compound, symmetry, method, remark, result
NdRe2B2, No. 70, r²SCAN, -, formation energy -0.27 eV per atom
Ir2FeAl, No. 225, r²SCAN, -, net magnetic moment 1.14 μB per atom
Ga(NH3)I3, No. 146, HSE06 with spin-orbit coupling, -, share of the conduction edge's spins on one axis in HSE06 50 %; spin splitting at the conduction edge in HSE06 0.000 meV; band gap with spin-orbit coupling in HSE06 3.27 eV; share of the valence edge's spins on one axis in HSE06 49 %; spin splitting at the valence edge in HSE06 75 meV; Rashba coefficient of the conduction edge in HSE06 0.07 eV Å
CaCdSn2O6, R3, "an optimally tuned hybrid (PBE-based, with a spin-orbit correction)", -, "computed excess of the least direct gap over the band gap, by the optimally tuned hybrid 0.08 eV"
Bi2GeI2, R-3m, rev-vdW-DF2, -, formation energy -0.16 eV per atom
Tl2InTaTe4, No. 121, r2SCAN+rVV10, without LO-TO splitting, highest zone-center phonon frequency 224 cm⁻¹
příbramite (copper antimony diselenide), No. 62, r2SCAN+rVV10, -, "hole mass in the heaviest direction 2.30 mₑ; holes' distance to the next band at their edge 0.00 eV; electrons' least distance to the next band, among the states near their edge 0.00 eV; holes' least distance to the next band, among the states near their edge 0.00 eV; mean mass of the heavier carrier 1.67 mₑ; contrast between the electrons' and the holes' directions 1.6"
SrMg2Pd3, No. 191, r²SCAN, -, density 6.32 g/cm³; energy above competing phases 74 meV/atom; cohesive energy 3.53 eV/atom; states at Fermi level 0.33 per eV per atom
Sc3Ru, No. 121, GGA-PBEsol, -, "lowest plasma frequency of any direction 1.34 eV; highest plasma frequency of any direction 1.63 eV; root-mean-square Fermi velocity 1.07 10⁵ m/s; resistivity times mean free path 28.6 10⁻¹⁶ Ω m²; resistivity times mean free path, along the best axis 22.4 10⁻¹⁶ Ω m²; resistivity times mean free path, along the worst axis 33.2 10⁻¹⁶ Ω m²"
ThBeSi, No. 194, GGA-PBEsol, -, phonon-limited resistivity at 300 K along the best direction 9.65 μΩ cm; ratio of the highest to the lowest resistivity by direction 1.46; phonon-limited resistivity at 77 K by Ziman's formula 1.27 μΩ cm; rise of the phonon-limited resistivity with temperature at 300 K 0.41 % per K; Drude lifetime of the electrons at 300 K 47.6 fs; plasma energy in PBEsol 3.09 eV
Zn2P2Se6, R-3, HSE, -, computed band gap 2.17 eV
YIr3B2, No. 191, r²SCAN, -, formation energy -0.76 eV per atom